compound & space group & case & experiment & theory & result \\
\hline
RbCa$_{2}$Mo$_{2}$O$_{8}$(OH)·H$_{2}$O & P1, No. 1 & - & - & HSE06 hybrid DFT & calculated E$_{g}$ 5.17 eV \\
Heusler LiNi2Ge & Fm-3m & - & - & r2SCAN meta-GGA & calculated E$_{g}$ 0.00 eV \\
GePtRh & F$\bar{4}$3m, No. 216 & - & - & r2SCAN meta-GGA & B$_{0}$ 206 GPa \\
Li$_{2}$MgSe$_{4}$Sn & P2/m, No. 10 & - & - & the study of doping limits (r2SCAN+rVV10, against HSE06's band edges) & CBM energy minus n-type Fermi-level pinning energy -0.52 eV; p-type Fermi level limit above E$_{v}$ 0.85 eV; min(n-type doping limit below CBM, p-type doping limit above VBM) -0.52 eV \\
N$_{2}$Re$_{2}$V & P6$_{3}$/mmc, No. 194 & - & - & r2SCAN meta-GGA & B$_{0}$ 398 GPa \\
Fe4CoAs4 & I4/m & double counting: fixed, kelvin: 600 & - & r2SCAN+DMFT at 600 K with a fixed double counting, paramagnetic & energy gap from paramagnetic DMFT 0.0 eV; max. long-lived local moment m$_{z}$ (DMFT, PM phase) 1.12 μ_B \\
cesium uranate & I4/mmm, No. 139 & - & formation enthalpy = -461 kcal/mol (298 K) & r2SCAN+rVV10 & formation enthalpy -2.89 eV per atom \\
AsBiSe$_{3}$ & R$\bar{3}$, No. 148 & - & - & vdW-DF-cx & ρ$_{calc}$ 6.25 g/cm^3; energy above the convex hull of competing phases 107 meV per atom \\